Calculations on a missing oxygen atom near the interface of o-HfO<sub>2</sub>(100) on a-SiO<sub>2</sub> (4.5 Å into the orthorhombic HfO2 from interface 2, at a site bonded to 3 Hf) with r2SCAN (remark: one site in one model; shallow levels aren't counted) yield a favoured charge state with the Fermi level at the valence band edge of orthorhombic HfO<sub>2</sub> of 2 e and a lowest-formation-energy charge state at the CBM of orthorhombic HfO<sub>2</sub> of -2 e.